{"formula": "Si(100)-(2×1), with one NH2 and one H on each dimer, and every NH2 on the same side of the row", "case": "reaction [C4H9S]* + Hf(NMe2)4 → NMe2* + [C4H9S]Hf(NMe2)3 (Hf(NMe2)4 = tetrakis(dimethylamido)hafnium) at a full inhibitor layer of butanethiol (bound by BuSH + NH2* → C4H9S* + NH3; 3.4 per nm²), less one molecule per cell,, 1.18 nm² cell", "xc": "optB88-vdW//r2SCAN+rVV10", "remark": "not checked against measurements", "final-state energy with products adsorbed, relative to reactants at infinite separation [eV]": -1.15}
{"formula": "amorphous MoO3 with 4.1 OH per nm² (a model of molybdenum's native oxide), carrying the product of O-H* + Ru(EtCp)(dmpd) → O-Ru(EtCp)* + Hdmpd", "case": "reaction Ru(EtCp)* + H2 → RuH(EtCp)* + H* (with that H on an atom that held the fragment), 1.46 nm² cell, gas at 10 Pa", "xc": "transition-state theory on rev-vdW-DF2//r2SCAN+rVV10", "remark": "not checked against measurements; from a constrained structure, not a true saddle; one patch of a glass that a learned potential made; the precursor's own reaction is doubtful; the product can fall back, so it assumes a further step that takes 1 s; with estimated vibrations", "common logarithm of the net per-site reaction rate in s⁻¹ at 150 °C, competition from other reactions ignored": -9.8, "common logarithm of the net per-site reaction rate in s⁻¹ at 250 °C, competition from other reactions ignored": -9.9, "common logarithm of the net per-site reaction rate in s⁻¹ at 350 °C, competition from other reactions ignored": -9.9, "common logarithm of the net per-site reaction rate in s⁻¹ at 450 °C, competition from other reactions ignored": -10.0}
{"formula": "amorphous Al2O3 with 7.2 OH per nm², carrying the product of O-H* + MoCp2H2 → O-MoH2(C5H5)* + CpH", "case": "reaction MoH2(C5H5)* + H2 → MoH3* + CpH, 1.11 nm² cell", "xc": "optB88-vdW//r2SCAN+rVV10", "remark": "not checked against measurements; one patch of a glass that a learned potential made; the slab has a lower form", "final-state energy with products adsorbed, relative to reactants at infinite separation [eV]": 0.53, "ΔEr for non-interacting reactants going to non-interacting products [eV]": 3.17, "ΔE_rxn (separated reactants → separated products, surface annealed) [eV]": 2.89, "ΔE_des (gaseous product) [eV]": 2.64}
{"formula": "amorphous Si3N4 with 4.3 NH2 and 4.3 NH per nm²", "case": "MoCl5 adsorbed on a full inhibitor layer of phenol (bound by phenol → C6H5O* + H*; 1.7 per nm²), 1.16 nm² cell", "xc": "HSE06-D3(BJ)//r2SCAN+rVV10", "remark": "not checked against measurements; one patch of a glass that a learned potential made; the slab has a lower form", "molecular E_ads, negative for exothermic adsorption [eV]": -1.73}
{"formula": "amine-functionalized monoclinic HfO2(001) bearing 3.8 bridging NH2 and 3.8 bridging OH groups per square nanometer", "case": "reaction N-H* + Hf(NMe2)4 → N-Hf(NMe2)3* + HNMe2 (Hf(NMe2)4 = tetrakis(dimethylamido)hafnium), 1.06 nm² cell, gas at 10 Pa", "xc": "transition-state theory on optB88-vdW//r2SCAN+rVV10", "remark": "r2SCAN+rVV10 missed its lab check on sticking probabilities; crowded by its periodic images; the slab has a lower form; with estimated vibrations", "common logarithm of the net per-site reaction rate in s⁻¹ at 150 °C, competition from other reactions ignored": 2.3, "common logarithm of the net per-site reaction rate in s⁻¹ at 250 °C, competition from other reactions ignored": 0.7, "common logarithm of the net per-site reaction rate in s⁻¹ at 350 °C, competition from other reactions ignored": -0.4, "common logarithm of the net per-site reaction rate in s⁻¹ at 450 °C, competition from other reactions ignored": -1.1}
{"formula": "bare Cu(111)", "case": "reaction Ir(MeCp)(chd) → C12H14Ir* + H* (by C-H scission; Ir(MeCp)(chd) = (1,3-cyclohexadiene)(methylcyclopentadienyl)iridium) at a full inhibitor layer of aniline (bound by aniline → C6H6N* + ½ H2; 5.4 per nm²), less one molecule per cell,, 1.48 nm² cell, gas at 10 Pa", "xc": "transition-state theory on rev-vdW-DF2//r2SCAN+rVV10", "remark": "not checked against measurements; with estimated vibrations", "kB T² d ln k/dT for the reaction from the adsorbed state at 250 °C [eV]": 2.76, "decadic logarithm of the rate coefficient in s⁻¹ for reaction out of the adsorbed state at 250 °C": -13.1, "lg(k_rev/s⁻¹), T = 250 °C": 9.3, "decadic logarithm of the reaction probability per incident molecule at 250 °C": -27.1}
{"formula": "bare TiN(100)", "case": "reaction SiH3(NSi2H6) → SiH3* + NSi2H6* at a full inhibitor layer of butanethiol (bound by BuSH → C4H9S* + ½ H2; 5.6 per nm²), 1.78 nm² cell, gas at 10 Pa", "xc": "transition-state theory on optB88-vdW//r2SCAN+rVV10", "remark": "not checked against measurements; from a constrained structure, not a true saddle; the final products' energy is unknown; the inhibitors move aside, over an unknown barrier; the reference layer relaxed to a lower form; with estimated vibrations", "common logarithm of the net per-site reaction rate in s⁻¹ at 150 °C, competition from other reactions ignored": -58.8, "common logarithm of the net per-site reaction rate in s⁻¹ at 250 °C, competition from other reactions ignored": -48.2, "common logarithm of the net per-site reaction rate in s⁻¹ at 350 °C, competition from other reactions ignored": -41.0}
{"formula": "W(110) (clean surface)", "case": "reaction C2H5O* → C2H5* + O* at a full inhibitor layer of ethanol (bound by EtOH → C2H5O* + ½ H2; 6.7 per nm²), 1.48 nm² cell", "xc": "transition-state theory on rev-vdW-DF2//r2SCAN+rVV10", "remark": "r2SCAN+rVV10 missed its lab check on layers' densities and losses; a lower path may exist; the products may lie far above their lowest places; with estimated vibrations", "lg(k_rev/s⁻¹), T = 250 °C": -5.7}
{"formula": "bare Ru(0001)", "case": "dimethylbis(methylcyclopentadienyl)hafnium adsorbed on a full inhibitor layer of (dimethylamino)trimethylsilane (bound by SiMe3(NMe2) → SiC5H14N* + ½ H2; 1.9 per nm²), 1.57 nm² cell, gas at 10 Pa", "xc": "transition-state theory on rev-vdW-DF2//r2SCAN+rVV10", "remark": "not checked against measurements; with estimated vibrations", "lg θeq for molecular adsorption at 250 °C, with no reactions considered": -9.1}
{"formula": "θ-TaN(0001) with a complete NH layer occupying the sites of the next N layer", "case": "reaction N-H* + Ru(EtCp)2 → N-Ru(EtCp)* + EtCpH (Ru(EtCp)2 = bis(ethylcyclopentadienyl)ruthenium), 0.89 nm² cell", "xc": "rev-vdW-DF2//r2SCAN+rVV10", "remark": "not checked against measurements; its electronic state is in doubt", "final-state energy with products adsorbed, relative to reactants at infinite separation [eV]": 0.89, "ΔEr for non-interacting reactants going to non-interacting products [eV]": 1.53, "ΔE_rxn (separated reactants → separated products, surface annealed) [eV]": 1.13, "ΔE_des (gaseous product) [eV]": 0.64}
{"formula": "amorphous SiO2 with 4.1 OH per nm²", "case": "reaction O-[C3H9Si]* + Y(MeCp)3 → O-Y(MeCp)2* + [C3H9Si]MeCp (Y(MeCp)3 = tris(methylcyclopentadienyl)yttrium) at a full inhibitor layer of (dimethylamino)trimethylsilane (bound by SiMe3(NMe2) + H* → SiC3H9* + C2H7N; 2.8 per nm²), less one molecule per cell,, 1.45 nm² cell, gas at 10 Pa", "xc": "transition-state theory on r2SCAN+rVV10", "remark": "not checked against measurements; a higher saddle may lie on the way; from a constrained structure, not a true saddle; one patch of a glass that a learned potential made; the slab has a lower form; with estimated vibrations", "common logarithm of the net per-site reaction rate in s⁻¹ at 150 °C, competition from other reactions ignored": -33.4, "common logarithm of the net per-site reaction rate in s⁻¹ at 250 °C, competition from other reactions ignored": -27.7, "common logarithm of the net per-site reaction rate in s⁻¹ at 350 °C, competition from other reactions ignored": -23.7}
{"formula": "wurtzite ZnO(0001) surface hydroxylated with 5.6 OH/nm² at bridging sites", "case": "reaction O-[C3H9Si]* + HfCl4 → O-HfCl3* + [C3H9Si]Cl at a full inhibitor layer of (dimethylamino)trimethylsilane (bound by SiMe3(NMe2) + H* → SiC3H9* + C2H7N; 2.8 per nm²), less one molecule per cell,, 1.44 nm² cell, gas at 10 Pa", "xc": "transition-state theory on rev-vdW-DF2//r2SCAN+rVV10", "remark": "not checked against measurements; an unconfirmed saddle; other bonds change too; the polar slab has an unscreened field; with estimated vibrations", "common logarithm of the net per-site reaction rate in s⁻¹ at 150 °C, competition from other reactions ignored": -15.1, "common logarithm of the net per-site reaction rate in s⁻¹ at 250 °C, competition from other reactions ignored": -9.7, "common logarithm of the net per-site reaction rate in s⁻¹ at 350 °C, competition from other reactions ignored": -6.0}